First-principles data

## Cr5Ta (space group Cmmm, No. 65), in the unit cell of VCr5
HISS results
calculated E_gap: 0.00 eV

## C14H4S12 (space group P-1, No. 2)
DD-r2SCANH results
calculated E_gap: 2.67 eV

## C4H12Cl2CuN20 (space group P4nc, No. 104)
HISS results
calculated E_gap: 4.60 eV

## ZnHgSSe (space group P2/m)
r²SCAN results
calculated E_gap: 0.00 eV

## Co2Cu2NiAl5 (space group P-1)
HSEsol results
calculated E_gap: 0.00 eV

## InO4V (space group I41/a, No. 88)
SCAN+rVV10 results
calculated E_gap: 1.99 eV

## In2O3 (space group C2/m, No. 12), external pressure of 5 GPa
HSE06 results
calculated E_gap: 2.22 eV
experiment: In2O3 (Ia-3): optical gap 3.75 eV (undoped)

## Sr3NbFe2S9 (space group P-3m1)
mBEEF results
calculated E_gap: 0.00 eV

## Ba2CaLi4P4Sr (space group C2/m, No. 12), uniaxial [100] strain of +1.5%, laterally clamped
HSE06 results
calculated E_gap: 1.62 eV

## LuGaB2O6 (space group R-3), +3% biaxial strain in the (0001) plane
HSE06 results
calculated E_gap: 6.51 eV

## Nb (space group Im-3m), +3.6% shear strain between [110] and [001]
HSE06 results
calculated E_gap: 0.00 eV
experiment: unstrained Nb (Im-3m): band gap 0 eV (a metal, no gap)

## AuAsS (space group Pca21)
HSE06+D3 results
calculated E_gap: 0.95 eV

## Ge3O8Pb (space group C2/m, No. 12), -0.8% [010] uniaxial strain
HSE06@PBE results
calculated E_gap: 2.17 eV

## ZrAu3 (space group Pmmn), +3% biaxial strain in the (010) plane
OFR2 results
calculated E_gap: 0.00 eV

## Ca2I6LiNa (space group R3, No. 146)
r²SCAN results
calculated E_gap: 4.52 eV

## ordered GaSb0.25As0.75 (space group Cmc21, No. 36)
GW (G0W0@r2SCAN) results
calculated E_gap: 1.01 eV
experiment: GaSb0.25As0.75 (alloy, F-43m): band gap 1.08 eV (film, 300 K, photoemission)